DFT results

gas-phase dissociation Se(NMe2)(OH) → Se(OH) + NMe2 by r2SCAN-D4//ωB97X-D3(BJ) (remark: not checked against measurements) → bond dissociation energy at 0 K 2.07 eV
gas-phase dissociation SnMeCl3 → SnMeCl2 + Cl by ωB97M-V//ωB97X-D3(BJ) (remark: not checked against measurements) → bond dissociation energy at 0 K 3.79 eV
gas-phase dissociation ZnCl(dmae) → Zn(dmae) + Cl, dmae: 2-dimethylaminoethoxo by B2GP-PLYP-D3(BJ)//ωB97X-D3(BJ) (remark: not checked against measurements) → bond dissociation energy at 0 K 4.66 eV
the gas-phase dissociation Co(MeCp)H → CoH + MeCp by B2GP-PLYP-D3(BJ)//ωB97X-D3(BJ) (remark: not checked against measurements; spin-contaminated; an electronic state is unsure) → bond dissociation energy at 0 K 3.67 eV
the gas-phase dissociation RuBr → Ru + Br by ωB97M-V//ωB97X-D3(BJ) (remark: not checked against measurements; an atom's spin-orbit lowering may be too small) → bond dissociation energy at 0 K 3.39 eV
gas-phase dissociation GeCl2(NMe2) → GeCl2 + NMe2 by PBE0-D3(BJ)//ωB97X-D3(BJ) (remark: not checked against measurements) → bond dissociation energy at 0 K 1.25 eV
the gas-phase dissociation COBr2 → COBr + Br by r2SCAN-D4//ωB97X-D3(BJ) (remark: not checked against measurements) → bond dissociation energy at 0 K 2.50 eV
H atom loss from gaseous InH2(NiPr2) to form InH(NiPr2) by r2SCAN-D4//ωB97X-D3(BJ) (remark: not checked against measurements) → bond dissociation energy at 0 K 2.89 eV
gas-phase dissociation GaH2(NHMe) → GaH(NHMe) + H by ωB97M-V//ωB97X-D3(BJ) (remark: not checked against measurements) → bond dissociation energy at 0 K 3.48 eV
gas-phase dissociation Mg(thd) → Mg + thd, thd: 2,2,6,6-tetramethyl-3,5-heptanedionato by PBE0-D3(BJ)//ωB97X-D3(BJ) (remark: not checked against measurements) → bond dissociation energy at 0 K 3.43 eV
the gas-phase dissociation SH(NEt2) → S(NEt2) + H by r2SCAN-D4//ωB97X-D3(BJ) (remark: not checked against measurements) → bond dissociation energy at 0 K 2.75 eV
gas-phase dissociation BMe2(OiPr) → BMe2 + OiPr by B2GP-PLYP-D3(BJ)//ωB97X-D3(BJ) (remark: not checked against measurements) → bond dissociation energy at 0 K 5.89 eV
H atom loss from gaseous AsH2I to form AsHI by PBE0-D3(BJ)//ωB97X-D3(BJ) (remark: not checked against measurements) → bond dissociation energy at 0 K 2.82 eV
the gas-phase dissociation Ir(CO)(NO) → Ir(CO) + NO by r2SCAN-D4//ωB97X-D3(BJ) (remark: not checked against measurements) → bond dissociation energy at 0 K 3.03 eV
Cl atom loss from gaseous YCl2Br to form YClBr by r2SCAN-D4//ωB97X-D3(BJ) (remark: not checked against measurements) → bond dissociation energy at 0 K 5.33 eV
the gas-phase dissociation TiCp2Me → TiCp2 + CH3 by r2SCAN-D4//ωB97X-D3(BJ) (remark: not checked against measurements) → bond dissociation energy at 0 K 2.06 eV